First-principles data

## GaAlP₂ in No. 8
PET-MAD-S 1.6 (machine-learned potential) results
formation energy: -0.62 eV/atom

## Cd2AlNbS6 in R3
MACE-MPA-0 (machine-learned potential) results
formation energy: -0.71 eV/atom

## GaBP₂ in No. 115
DFT-r2SCAN results
formation energy: -0.27 eV/atom

## ZrMo₃Fe₃Ge₆ in No. 35
rev-vdW-DF2 results
remark: not the ground state; doubtful: it includes the strain energy of another functional's geometry
formation energy: -0.19 eV/atom

## NdNi₂Si₂ in No. 139
PET-OMat-S (machine-learned potential) results
formation energy: -0.81 eV/atom

## HfMo3N4 in P-3m1
SevenNet-0 (machine-learned potential) results
formation energy: -0.70 eV/atom

## Hf2TiTaN4 in P2/m
MACE-MPA-0 (machine-learned potential) results
formation energy: -1.59 eV/atom

## Ag₄BaN₂ in No. 141
DFT-PBE results
formation energy: 0.35 eV/atom